First-principles data

compound; symmetry; theory; remark; net moment [μB/atom]
caesium manganese bromide; P6_3/mmc; WC; not the ground state; 1.00
Fe8Ga; Immm; HSE06; -; 2.42
Co2NiPt3Cu8; C2; r2SCAN; -; 0.31
MnAuO3; P2_1/m; PBEsol; not the ground state; 0.78